First-principles data

At the DFT (LDA) level, ordered Mg0.5Zn0.5O in P4/mmm (remark: doubtful: it includes the strain energy of another functional's geometry) shows an energy relative to the C2/m ordering of -5.139 meV per atom.